Calculated properties

Within rev-vdW-DF2, the reaction TiCpCl3* → TiCpCl2* + Cl* on Al-terminated γ-TiAl(110) precovered with 6.6 H per nm² (1.37 nm² surface supercell) (remark: counts from the reactant's rearranged layer; the top may be too high, as its layer is in a higher form than the reactant's) is found to have a stretched Ti-Cl bond length in the TS geometry (bond breaking) of 3.42 angstrom, an abs(ν_imag) at the TS, rigid slab of 35 cm-1, a net atomic Bader charges summed over the adsorbate in the transition state of -1.50 e and a zero-point energy correction to the forward activation energy of -0.01 eV.